Simulation summary

According to r²SCAN+rVV10, tetragonal ZrH2(101) on top of tetragonal Si3Ge(110) [diamond structure (100)], lattice match 2 has a shortest distance across the interface of 2.36 Å.
According to r²SCAN+rVV10, tetragonal MoO2(101) on top of rhombohedral Bi2Te2S(0001) has a shortest distance across the interface of 2.83 Å and an interface dipole of -0.701 eV.
According to r²SCAN+rVV10, trigonal TiSe2(0001) on top of orthorhombic GeS(100) has a shortest distance across the interface of 3.30 Å and an interface dipole of 0.470 eV.
At the r²SCAN+rVV10 level, hexagonal Pt2Ge(10-11) on top of hexagonal AlN(10-10) shows a shortest distance across the interface of 1.91 Å and an interface dipole of 0.844 eV.
At the r²SCAN+rVV10 level, fcc Au(111) on top of trigonal CaCd2P2(10-11), lattice match 3 shows a shortest distance across the interface of 2.58 Å and an interface dipole of 1.61 eV.
At the r²SCAN+rVV10 level, cubic NbN(100) on top of cubic Ar(111) shows a shortest distance across the interface of 3.33 Å and an interface dipole of 0.521 eV.
According to r²SCAN+rVV10, P4/mbm V3B2(110) on P-3m1 Nd2O2Se(01-11) has a shortest distance across the interface of 2.04 Å and an interface dipole of 2.07 eV.
According to r²SCAN+rVV10, cubic ZrB12(100) on top of trigonal BaMg2P2(0001) has a shortest distance across the interface of 1.96 Å and an interface dipole of 2.05 eV.
At the r²SCAN+rVV10 level, cubic CoSi2(111) on top of zircon-type NbBO4(100) shows a shortest distance across the interface of 1.71 Å and an interface dipole of 0.184 eV.
According to r²SCAN+rVV10, cubic TiC(100) on top of zircon-type ZrSiO4(110) has a shortest distance across the interface of 2.15 Å and an interface dipole of -0.272 eV.
At the r²SCAN+rVV10 level, Pm-3m HfIr3(100) on Pnma Ba3GeO(010) shows a shortest distance across the interface of 2.29 Å and an interface dipole of 2.68 eV.
At the r²SCAN+rVV10 level, Immm V3B4(001) on F-43m BN(110) shows a shortest distance across the interface of 1.97 Å and an interface dipole of -1.28 eV.
At the r²SCAN+rVV10 level, hexagonal Mg(0001) on top of rhombohedral RbDyS2(0001), lattice match 2 shows a shortest distance across the interface of 3.96 Å and an interface dipole of 2.01 eV.
At the r²SCAN+rVV10 level, tetragonal BaHfN2(001) on top of cubic Ge(100) shows a shortest distance across the interface of 2.00 Å and an interface dipole of -4.74 eV.
According to r²SCAN+rVV10, Im-3m Na(111) on P-3m1 ZrSe2(0001) has a shortest distance across the interface of 2.83 Å and an interface dipole of -2.58 eV.
At the r²SCAN+rVV10 level, α-Al(111) on top of orthorhombic Ag2SO4(001) shows a shortest distance across the interface of 1.88 Å and an interface dipole of -0.675 eV.
At the r²SCAN+rVV10 level, Fm-3m Au(111) on R3m GeTe(11-20) shows a shortest distance across the interface of 2.54 Å and an interface dipole of 0.641 eV.
At the r²SCAN+rVV10 level, Pm-3n V3Sn(100) on Cmcm InI(010) shows a shortest distance across the interface of 2.67 Å and an interface dipole of 0.275 eV.
At the r²SCAN+rVV10 level, fcc Au(111) on top of tetragonal Ca2ZnN2(110), lattice match 2 shows a shortest distance across the interface of 2.39 Å and an interface dipole of 2.14 eV.
At the r²SCAN+rVV10 level, half-Heusler VFeSb(110) on top of cuprite Cu2O(110) shows a shortest distance across the interface of 1.90 Å and an interface dipole of 0.326 eV.
According to r²SCAN+rVV10, tetragonal Ba2Nb5O9(001) on top of rhombohedral IrF3(10-11) has a shortest distance across the interface of 1.96 Å and an interface dipole of -5.21 eV.
According to r²SCAN+rVV10, rhombohedral Bi(01-12) on top of tetragonal BaHfN2(001) has a shortest distance across the interface of 3.56 Å and an interface dipole of 1.90 eV.
At the r²SCAN+rVV10 level, hexagonal Zr(10-11) on top of rhombohedral NaRhO2(10-14), lattice match 3 shows a shortest distance across the interface of 2.08 Å and an interface dipole of 1.14 eV.
At the r²SCAN+rVV10 level, cubic FeNi3(111) on top of hexagonal LaSeF(0001) shows a shortest distance across the interface of 2.32 Å and an interface dipole of 0.491 eV.
At the r²SCAN+rVV10 level, P63/mmc Hf(0001) on F-43m ZnS(110) shows a shortest distance across the interface of 2.45 Å and an interface dipole of 0.516 eV.
According to r²SCAN+rVV10, cubic TiN(100) on top of monoclinic Bi2Se3O10(11-1) has a shortest distance across the interface of 2.05 Å and an interface dipole of -1.05 eV.
According to r²SCAN+rVV10, η′-Cu6Sn5(100) on top of cubic InP(110) has a shortest distance across the interface of 2.25 Å and an interface dipole of -0.0615 eV.
According to r²SCAN+rVV10, trigonal Zr5Te6(10-11) on top of zinc-blende ZnTe(110) has a shortest distance across the interface of 2.60 Å and an interface dipole of 0.0368 eV.
At the r²SCAN+rVV10 level, antifluorite Ir2P(100) on top of tetragonal Ba3In2O6(001) shows a shortest distance across the interface of 1.91 Å and an interface dipole of 2.26 eV.
According to r²SCAN+rVV10, Fm-3m ScSb(100) on I4/mmm Sr2TiO4(001) has a shortest distance across the interface of 1.86 Å and an interface dipole of 2.23 eV.
At the r²SCAN+rVV10 level, hexagonal Zr5Al3C(10-10) on top of orthorhombic SrBi2Ta2O9(100), lattice match 2 shows a shortest distance across the interface of 1.76 Å and an interface dipole of -1.20 eV.
At the r²SCAN+rVV10 level, α-SrBr2(001) on top of cubic Si(100) shows a shortest distance across the interface of 2.48 Å and an interface dipole of -0.876 eV.